{"formula": "L12 AuCu₃", "sg": "No. 221", "case": "substitutional As on the Cu site (As_Cu), sublattice concentration 1/24", "xc": "PET-OMAD-S (machine-learned potential)", "substitution energy E_sub [eV]": 0.64}
{"formula": "Cu₃Ir", "sg": "No. 194", "case": "(10-10) surface, 13.4 Å slab", "xc": "r2SCAN", "vacuum work function [eV]": 5.12}